Within HSE, interstitial O near the interface of amorphous Al2O3 on amorphous InGa3Zn2O8 (0.2 Å into the amorphous InGa3Zn2O8 from interface 1, bonded to 1 O at charge +2, bonded to 2 Ga + 2 Zn at charge -2) (remark: one site in one model; a metastable level; the glass itself may hold the carrier; the defect moves or rebonds away from this site; its depth differs with its charge; this method missed its lab check) is found to have an E(0/-1) − EV, with EV of amorphous InGa3Zn2O8 of 2.02 eV, an EC − Et (0/-1, a-InGa3Zn2O8) of 0.84 eV, an E(0/-1) − EV, with EV of amorphous Al2O3 of 1.76 eV and an EC − Et (0/-1, a-Al2O3) of 3.67 eV.
A surface Si atom (bonded to H and 2 O, and to O of the adsorbate; 0.4 Å above the adsorbate-free surface's top heavy atom) beside adsorbed atomic O on low (α) cristobalite SiO2(101) with 4.9 Si-H per nm² (adsorbed at a surface density of 0.61 × 10¹⁴ per cm²) was studied in r²SCAN+rVV10 (remark: at best metastable, as a reacted form is lower; a bond of the surface opens), where its silicon–hydrogen bond length equals 1.47 angstrom, its silicon–oxygen bond length equals 1.61 angstrom and its Si–O bond length to the adsorbate equals 1.67 angstrom.